| formula | symmetry | system | theory | result |
|---|---|---|---|---|
| InCuF2Cl2 | P4mm | on the lattice of LuCuF2Cl2 | PBE+D3(BJ) | mean distance to the nearest neighbour 2.267 Å; mean distance from the In site to its 4 nearest neighbours 2.090 Å |
| MgCd2HgTe4 | Cm | +1.2% uniaxial strain along [001] | DFT-PBEsol | mean electron mass 0.07 electron masses |
| LaYNb2O8 | C2 | - | DFT (LDA) | energy of formation -3.5 eV per atom |
| Hf3CN2 | C2/m | C2/m order with 50% unlike pairs | DFT (LDA) | energy of formation -2.0 eV per atom |